{"formula": "BaAl2HfO6", "sg": "P4/mmm", "case": "at 10 GPa", "xc": "revTPSS", "volume [Å³ per atom]": 10}
{"formula": "VSnSe4", "sg": "No. 164", "case": "-3.6% biaxial strain in the (0001) plane", "xc": "PBE+D3(BJ)", "volume [Å³ per atom]": 22}
{"formula": "InGaZnO4", "sg": "R3m", "xc": "PBEsol", "volume [Å³ per atom]": 12}
{"formula": "ordered Mg0.5Zn0.5O", "sg": "No. 166", "xc": "LDA", "volume [Å³ per atom]": 9}